When neutral interstitial Ca (Ca(i)) in CaIn2TiO6 in R3 (40-atom cell) is calculated with HSE03 (remark: doubtful: the moment doesn't fit the electron count, so bands are partly filled on this k-mesh), the calculated widest band gap in the vicinity of the Fermi level is 2.881 eV, the calculated energy separation between the highest filled and lowest empty states is 0.000 eV, the total magnetization of the cell is 1.75 Bohr magnetons and the largest atomic spin magnetic moment is 0.704 Bohr magnetons. We ran vdW-DF-C09 on the (10-11) surface of SrLa2 in P-3m1 (18.6 Å film) and found that its workfunction is 1.66 eV. When Zr3TiV6Ir2 in R3m is calculated with PET-MAD-S 1.6 (machine-learned potential), the polycrystalline shear modulus in the Voigt-Reuss-Hill approximation is 54.06 GPa, the E_VRH is 144.2 GPa, the max. Γ phonon freq. (computed cell) is 317.4 cm^-1, the enthalpy of mixing ΔH_mix from the R-3m end members Zr2V3Ir and Ti2V3Ir is 6.106 meV atom⁻¹, the Poisson's ratio from the Hill-averaged bulk and shear moduli is 0.334 and the longitudinal wave velocity of the polycrystalline aggregate is 5.026 km s⁻¹. We ran r2SCAN meta-GGA on BaSr2Au3Zn6Ga3 in Fmm2 and found that its crystal density is 7.851 g cm⁻³, its mean NN distance is 2.734 Å, its lattice parameter a is 6.299 Å, its b lattice parameter is 19.00 Å, its unit-cell edge length c is 10.64 Å and its average distance from Ba to its 18 nearest neighbors is 3.530 Å.